Simulation summary

[PBE+D3(BJ)] gallium(II) selenide (No. 187), 2D sheet, 1L: electron affinity = 3.80 eV; vs lab value: GaSe (phase not stated): electron affinity 3.35 eV
[HSE06@PBE] beta-Ga2O3 (C2/m), (100) surface, 11.9 Å film: calculated band gap = 3.95 eV; vs lab value: bulk Ga2O3 (β, C2/m): optical gap 4.7 eV (single crystal, (100) face, UV transmission)
[PBE+D3(BJ)] B2 MgLa (Pm-3m), (110) surface, 16.8 Å film: work function = 3.19 eV
[LDA] MoSeTe (No. 186), 2D sheet, 1L (remark: doubtful: it includes the strain energy of another functional's geometry): energy of formation = -0.40 eV/atom